NaSbTe2 [R-3m, #166] | r²SCAN | ρ_calc: 5.24 g/cm3 | energy above the lowest-energy combination of other phases: -27 meV per atom | E_coh: 2.58 eV atom⁻¹; vs experimental value: NaSbTe2 (cubic, Fm-3m): density = 5.24 g/cm³ (calculated from lattice parameters; quenched, metastable)
Ca3V2O8 [C2/m, #12] | r²SCAN | ρ_calc: 3.46 g/cm3 | energy above the lowest-energy combination of other phases: 0 meV per atom | E_coh: 6.02 eV atom⁻¹; vs experimental value: Ca3V2O8 (II, trigonal, R3c): density = 3.172 g/cm³
AuAl [P213, #198] | r²SCAN | ρ_calc: 11.24 g/cm3 | energy above the lowest-energy combination of other phases: 94 meV per atom | E_coh: 3.82 eV atom⁻¹ | total DOS at the Fermi energy: 0.15 per eV per atom; vs experimental value: AuAl (distorted MnP (B31) type, P21/m): density = 11 g/cm³ (X-ray density, Guinier X-ray diffraction)
NaBa2AgH6 [P4/mmm, #123] | r²SCAN | ρ_calc: 4.68 g/cm3 | energy above the lowest-energy combination of other phases: 37 meV per atom | E_coh: 2.61 eV atom⁻¹
Hg2(HF2)F·2H2O [Cmmm] | r2SCAN+D4 | ρ_calc: 4.72 g/cm3
rock salt CrTe | r²SCAN | ρ_calc: 6.33 g/cm3 | energy above the lowest-energy combination of other phases: 46 meV per atom | E_coh: 3.24 eV atom⁻¹ | total DOS at the Fermi energy: 0.37 per eV per atom
KRhO2 [R-3m, #166] | r²SCAN | ρ_calc: 5.75 g/cm3 | energy above the lowest-energy combination of other phases: -53 meV per atom | E_coh: 4.27 eV atom⁻¹
Li2IrC [Immm, #71] | r²SCAN | ρ_calc: 7.61 g/cm3 | energy above the lowest-energy combination of other phases: 150 meV per atom | E_coh: 4.54 eV atom⁻¹ | total DOS at the Fermi energy: 0.23 per eV per atom